DFT (r2SCAN) gives Fr2Li3I4Br (space group C2/m) an electron effective mass m* of 0.32 m0.